{"compound": "ZrCl4 adsorbed on Si(111)-(1×1)-H with monolayer H termination of the top Si atoms", "system": "adsorbed as the whole molecule, 0.87 per square nanometre", "method": "r2SCAN+rVV10", "d_min(Zr_ads-H_surf) [Å]": 2.59, "largest Zr-Cl bond length change, adsorbed minus free molecule [Å]": 0.011}